Simulation summary

[DFT-HSE06] alpha-Al2O3 (R-3c), C on Al's site, net spin 0 μB at charge +1 and 1 μB at charge 0 (remark: such values missed their lab check): structural relaxation energy of the q = +1 state from the atomic positions of the q = 0 state = 2.15 eV, mean number of phonons emitted (Huang–Rhys factor) on relaxing in charge state +1 from the charge 0 geometry = 25, accepting-mode phonon energy ħΩ for charge state +1, along the +1/0 configuration coordinate = 83 meV, structural relaxation energy of the q = 0 state from the atomic positions of the q = +1 state = 1.83 eV, mean number of phonons emitted (Huang–Rhys factor) on relaxing in charge state 0 from the charge +1 geometry = 22, accepting-mode phonon energy ħΩ for charge state 0, along the +1/0 configuration coordinate = 77 meV
[DFT-r2SCAN] tetragonal AlTi (#123), L1₀ lattice, pulled along [100], remaining stresses relaxed (remark: run without spin, though a magnetic state lies lower at the highest stress; past the first instability in r2SCAN): interatomic distance for the most elongated Ti–Ti neighbor pair under 15% tensile strain = 3.029 Å, interatomic distance for the most elongated Ti–Ti neighbor pair under 17.5% tensile strain = 3.094 Å
[DD-r2SCAN] α-quartz SiO2, complex of a C-on-Si substitution and K in an interstitial position, most stable geometry for each charge state (remark: depends on the cell's size; not checked against measurements): pressure coefficient of the (+1/0) transition level relative to the valence band maximum = 238 meV/GPa, pressure coefficient of the energy separation from the (+1/0) level up to the CBM = -109 meV/GPa
[rev-vdW-DF2] amorphous InGaZnO4 with 6.9 OH/nm², band of the O-Zn stretch of Zn bonded to two O (mixed with the In-O stretch of O bonded to Ga, In and Zn; one mode per cell) at the reacting site after the step O-H* + O-ZnEt* → (O)2Zn* + C2H6 (earlier: ZnEt2 binds at O-H and loses Et as C2H6), simulation cell of 1.2 nm² (remark: not checked against measurements; one small patch, and a learned potential made the glass; the product may have lower forms): infrared intensity I⊥ (per cell, field perpendicular to the surface plane) = 24 km/mol